compound & case & functional & remark & oxygen-17 quadrupolar coupling C_Q [MHz] & quadrupole asymmetry parameter η \\
\hline
InGaZnO4 (amorphous, quench rate = 270 K/ps) & O atom (bonded to 3 In and 1 Zn; 3.18 Å from the defect) at an O vacancy holding one H (charge +1; as H on metal; the missing O was bonded to 1 In, 1 Ga and 2 Zn; nearest metals Ga at 1.9 Å, Zn at 2.0 Å, In at 2.1 Å, Zn at 2.6 Å and Ga at 3.5 Å) & r²SCAN & such values missed their lab check; a learned potential made the glass & 2.58 & 0.36 \\